Calculated properties

## Ga2Al3As2Sb3 (11-20) (R3m), thickness t = 8.4 Å
DFT-r2SCAN results
EA: 4.02 eV

## Li2TlAsS4 (1 0 0) (I-42m), thickness t = 16.5 Å
r2SCAN+SOC results
EA: 4.35 eV

## CuMoO4 (Cmcm), (110) surface, 9.6 Å film
MGGAC results
EA: 5.26 eV

## Cu2CrSe4 (copper chromium selenide) (I-42m), 2D slab, 3 layers thick
DFT (LDA) results
EA: 5.07 eV

## Ga5PAs4 (I-4m2), (100) surface, 6.0 Å film
DFT-HSE06 results
EA: 4.64 eV

## InAl3P3Sb (11-20) (R3m), thickness t = 4.1 Å
r2SCAN+D3(BJ) results
EA: 3.60 eV

## BaSrSi (barium strontium silicide) (F-43m), (1 1 0) facet, thickness t = 10.9 Å
DFT-r2SCAN results
EA: 2.31 eV

## BaCoO2 (barium cobalt oxide) (P3121), (10-10) facet, thickness t = 11.5 Å
DFT-r2SCAN results
remark: doubtful: the cell isn't fully relaxed
EA: 2.35 eV

## Sn2S3Se, 2D slab
r2SCAN+D3(BJ)-ATM results
EA: 5.21 eV

## InAl4As4Sb (11-20) (R3m), thickness t = 6.2 Å
DFT (LDA) results
EA: 4.94 eV

## Sn2PtS6 (tin platinum sulfide), neutral sulfur-site vacancy (V_S) (next to 1 Pt and 2 Sn) in a sheet, 27-atom supercell
DFT-HSE06 results
remark: doubtful
EA: 4.54 eV

## YScO4 (yttrium scandium oxide) (Cm), (0 1 0) facet, thickness t = 5.3 Å
DFT-HSE06 results
EA: 1.26 eV

## HfTiSSe3 (C2/m), 2D slab, 2 layers thick
r2SCAN+D3(BJ) results
EA: 5.48 eV

## Cs5F4Cl (1 1 0) (C2/m), thickness t = 8.1 Å
DFT-r2SCAN results
EA: 0.47 eV

## Al2S3 (aluminum sulfide), zinc substitutional on aluminum (Zn_Al) (6-fold site) in a sheet, 1 in every 8 substituted
DFT (LDA) results
remark: doubtful
EA: 6.58 eV

## YSeO3F (0 1 0) (P21/m), thickness t = 7.0 Å
DFT-r2SCAN results
EA: 2.20 eV

## Hf2FePtSb2 (hafnium iron platinum antimonide) (I-42d), (1 1 0) facet, thickness t = 10.9 Å
DFT-HSE06 results
EA: 3.79 eV

## SrHOBr (0 1 0) (C2/m), thickness t = 8.5 Å
MS1 results
EA: 1.34 eV

## intermetallic SrScIn (1 0 0) (P4/nmm), thickness t = 9.8 Å
DFT-r2SCAN results
EA: 3.01 eV

## tetragonal TlS (1 0 1) (I4/mcm), thickness t = 7.7 Å
DFT-r2SCAN results
EA: 3.65 eV

## Cu2ZnSiSSe3 (0 1 0) (Cm), thickness t = 11.5 Å
DFT-PBEsol results
EA: 4.16 eV

## MgCoO3 (magnesium cobalt oxide) (R-3), (10-11) facet, thickness t = 8.1 Å
DFT-r2SCAN results
EA: 4.52 eV

## Cu2InAlTe4 (copper indium aluminum telluride) (I-42m), (1 0 0) facet, thickness t = 15.2 Å
DFT-PBEsol results
EA: 3.92 eV

## HfZrSnS6 (hafnium zirconium tin sulfide) (R3), 2D slab, 3 layers thick
TASK results
EA: 5.56 eV

## CsZnAs (cesium zinc arsenide) (P-6m2), (11-20) facet, thickness t = 6.3 Å
DFT-PBEsol results
EA: 2.50 eV

## GaAlAsSb (0 1 0) (Pmm2), thickness t = 6.3 Å
HISS results
EA: 4.70 eV

## CdHg4ZnS6 (Cm), (010) surface, 6.1 Å film
DFT-HSE06 results
EA: 4.15 eV

## Ca2ZnO3 (calcium zinc oxide) (Immm), (0 0 1) facet, thickness t = 14.5 Å
DFT-HSE06 results
EA: 1.10 eV

## Na3Ba3AsSb2 (10-10) (P-62m), thickness t = 14.4 Å
BEEF-vdW results
EA: 2.67 eV

## Cs2K2CdP2 (cesium potassium cadmium phosphide) (R-3m), (11-20) facet, thickness t = 8.6 Å
DFT-r2SCAN results
EA: 1.98 eV

## AgCuGeSe3 (0 1 0) (Cc), thickness t = 18.1 Å
r2SCAN+D3(BJ) results
EA: 4.88 eV

## SnPtO4 (tin platinum oxide) (I41md), (1 1 0) facet, thickness t = 9.3 Å
DFT-r2SCAN results
EA: 6.38 eV